NaZnSb (sodium zinc antimonide) (#129), under biaxial strain of +2% in the (001) plane; GGA-PBEsol; calculated E_gap 0.00 eV
ordered CdTe0.75S0.25 (#8); PBE+D3; calculated E_gap 0.47 eV
YPS4 (yttrium thiophosphate) (#82), keeping the InPS4 lattice; AM05; calculated E_gap 2.06 eV
hawleyite (cadmium sulfide); PBE0; calculated E_gap 2.88 eV [experimental value: band gap = 2.4 eV (sphalerite)]
alpha-germanium telluride, under biaxial strain of +0.8% in the (0001) plane; GGA-PBEsol; calculated E_gap 0.47 eV [experimental value: unstrained GeTe (R3m): optical gap = 0.8 eV (crystalline, approximate absorption edge, probably Burstein-shifted above the true gap)]
BaSi4 (I4/mmm); GGA-PBEsol; calculated E_gap 0.00 eV
GaAl2P3 (#156); HSE06@PBE; calculated E_gap 2.26 eV
rock-salt NaCl (Fm-3m), at 6 GPa; GW (G0W0@PBEsol); calculated E_gap 8.68 eV [experimental value: NaCl (rocksalt, Fm-3m) at ambient pressure: band gap = 8.4 eV (80 K, direct, Γ15(3/2)-Γ1 interband threshold, optical absorption)]